DFT results

Within GGA-PBEsol, ordered PbS0.5Se0.5 (space group Imma) is found to have a relative energy E_rel (reference: P4/mmm ordering) of -4.792 meV atom⁻¹.

Sn3PbSeS3 (space group Immm) was studied in r2SCAN+rVV10+SOC (remark: doubtful: it includes the strain energy of another functional's geometry), where its relative energy E_rel (reference: P4/mmm ordering) equals -8.089 meV atom⁻¹.

Within SevenNet-l3i5 (machine-learned potential), ordered Sc0.5Ga0.5N (space group R-3m) is found to have a relative energy E_rel (reference: P4/mmm ordering) of -24.21 meV atom⁻¹.